DFT results

compound & system & method & bond distance R(Cl–Ta) [Å] & length of the Cl-Ti bond to the substrate [Å] & vertical position with respect to the top non-H surface atom prior to adsorption [Å] \\
\hline
clean (101) face of TiO$_2$ in the anatase structure & Cl atom (bonded to Ta, and to Ti of the surface; one of 2 alike) of intact adsorbed TaCl5, adsorbed at an areal density of 0.86/nm² & r2SCAN+rVV10 & 2.48 & 2.62 & 1.6 \\